We ran B3LYP-D4/C-PCM with no outer waters on aqueous [Fe(C6H4O2)(H2O)4]⁺ (octahedral, sextet, ligand bound by 2 phenolic O; ligand, in any protonation state: catecholate) (remark: a ligand is largely a radical, so the oxidation state is only formal) and found that its bond length from Fe to the ligand's phenolic O is 2.037 Å, its shortest bond length from Fe to water is 2.131 Å and its longest bond length from Fe to water is 2.177 Å.